First-principles data

r2SCAN gives Zr3Co (space group Cmcm) (+0.75% shear strain between [010] and [001]) a softest optical mode frequency at q = 0 (negative if unstable) of 67.20 1/cm.
PBEsol+DMFT gives Hf₂MoSiC₄ (space group P3m1) (+1.5% uniaxial strain along [1-100]) a long-time d-shell moment in the paramagnet (maximum over sites) of 0.209 μ_B, a maximum equal-time d-shell moment of 1.733 μ_B and a quasiparticle mass renormalisation of 1.145.
LDA predicts that Cu2CdPbS2Se2 (space group C2) (+3.6% shear strain between [010] and [100]) has a D(E) averaged from about 0.2 eV below to about 0.2 eV above EF of 0.255 states/eV per atom.
HSE06 predicts that Ta₂Nb₃Mn (space group R-3m) has a D(E) averaged from about 0.2 eV below to about 0.2 eV above EF of 0.355 states/eV per atom, a Voigt–Reuss–Hill shear modulus of 86.86 GPa, a Young's modulus E in the Hill approximation of 228.4 GPa, a single-crystal elastic constant C11 of 306.6 GPa, a single-crystal elastic constant C12 of 135.5 GPa and a single-crystal elastic constant C13 of 161.1 GPa.